{"formula": "reaction cyclo[CH(SiCl2)CHCHCHCH]* → cyclo[CH(SiCl)CHCHCHCH]* + Cl* on Si-terminated ZrSi2(021) (axes c < a < b)", "xc": "rev-vdW-DF2", "Si-Cl bond length in the transition state (breaking bond) [angstrom]": 2.64, "absolute value of the transition-state imaginary frequency, frozen slab [cm⁻¹]": 97, "net charge on the adsorbate at the saddle point (Bader partitioning) [e]": -0.67, "E_ZPE(TS) − E_ZPE(IS) [eV]": 0.00}
{"formula": "Cl-transfer step from adsorbed SiHCl3 to the Mo(321) surface, SiHCl3* → SiHCl2* + Cl*", "xc": "rev-vdW-DF2", "remark": "it probably has a faster way to split; the saddle is mainly another motion than the bond's breaking; further bonds break past the saddle", "Si-Cl bond length in the transition state (breaking bond) [angstrom]": 2.12, "absolute value of the transition-state imaginary frequency, frozen slab [cm⁻¹]": 110, "net charge on the adsorbate at the saddle point (Bader partitioning) [e]": -0.29, "E_ZPE(TS) − E_ZPE(IS) [eV]": 0.00}